We ran PBEsol on OPrS2Sc (space group P4/nmm, tetragonal) and found that its crystallographic density Dx is 4.846 g cm⁻³, its mean nearest-neighbour distance is 2.401 Å, its lattice parameter a is 3.753 Å, its lattice parameter c is 12.95 Å and its average of the 4 shortest interatomic distances from the Pr site is 2.275 Å. We ran r²SCAN+rVV10 on C12H8N2Te4 (space group P-1, triclinic) ((001)-plane biaxial strain: +2%) and found that its electronic DOS in a window of about ±0.4 eV centered on the Fermi energy is 0.084 states/eV per atom, its E_strain is 0.581 meV per atom and its average in-plane stress (tensile positive) is 0.399 GPa. When AlBNP (space group C2/m, monoclinic) is calculated with HSE06, the computed electronic band gap is 2.12 eV. We ran r²SCAN on CuPd (space group Pnma, orthorhombic) and found that its crystallographic density Dx is 10.57 g cm⁻³, its mean nearest-neighbour distance is 2.550 Å, its lattice parameter a is 9.497 Å, its cell parameter along the b axis is 4.322 Å, its lattice parameter c is 5.202 Å and its shortest distance between palladium and a neighbouring atom is 2.534 Å. When CoMnNi3 (space group I4mm, tetragonal) is calculated with PBEsol, the electronic DOS in a window of about ±0.2 eV centered on the Fermi energy is 1.308 states/eV per atom, the electron spin polarization in an energy window around EF is -47.78 % and the maximum site-projected spin moment is 3.193 μB. When V2SnPt2Se10 (space group Cm) is calculated with rVV10, the electronic DOS in a window of about ±0.4 eV centered on the Fermi energy is 0.441 states/eV per atom, the electron spin polarization in an energy window around EF is 45.15 % and the maximum site-projected spin moment is 1.363 μB. We ran PET-OMat-S+D3(BJ) (machine-learned potential) on Al4C2SSe (space group I-4, tetragonal) and found that its ΔHf is -0.53 eV atom⁻¹. When La2Y2In2O (space group I4/mmm) (on the lattice of La2Sc2In2O) is calculated with PBEsol+SOC, the computed electronic band gap is 0.00 eV. When Co2NbPt (space group P4/mmm, tetragonal) (lattice fixed to that of VCo2Pt) is calculated with PBEsol, the K0 is 386 GPa. We ran r²SCAN on TiAgZn6 (space group P4/mmm) and found that its lattice parameter a is 4.083 Å, its lattice parameter c is 7.083 Å, its crystallographic density Dx is 7.706 g cm⁻³ and its mean nearest-neighbour distance is 2.700 Å. When C2N2S3 (space group Pnma, orthorhombic) (under an applied pressure of 2 GPa) is calculated with rev-vdW-DF2, the computed smallest direct gap is 2.524 eV. We ran GLLB-SC on Bi2FInO4 (space group C2/m, monoclinic) ((001)-plane biaxial strain: +1.6%) and found that its computed electronic band gap is 3.99 eV. When Cr2Se2ClI (space group Pmm2) is calculated with rev-vdW-DF2, the lowest optical-branch frequency at the BZ center (negative for an imaginary mode) is 53.25 1/cm. We ran PBEsol+DMFT on O9Sr3Ta2Ti (space group P-3m1, trigonal) ([11-20] axis strained uniaxially by -1.6%) and found that its largest persistent d-electron local moment in the paramagnet is 0.256 μB, its max. d-shell μ_inst is 1.344 μB and its m*/m_band is 1.221. We ran LDA on CdSeTeZn (space group Pmm2, orthorhombic) and found that its G_Hill is 20.67 GPa, its modulus of elasticity (Hill average) is 55.20 GPa, its Hill-averaged Poisson ratio is 0.335, its longitudinal sound speed in the polycrystalline material is 3.780 km s⁻¹ and its vt (polycrystal) is 1.883 km s⁻¹. When AsB2P (space group P-4m2, tetragonal) is calculated with MACE-MPA-0 (machine-learned potential), the second-order elastic constant C44 is 124.8 GPa, the Hill-averaged Poisson ratio is 0.271, the empirical Vickers hardness estimate is 13.51 GPa, the longitudinal sound speed in the polycrystalline material is 8.286 km s⁻¹, the vt (polycrystal) is 4.641 km s⁻¹ and the Debye temperature from elastic constants is 658.5 K.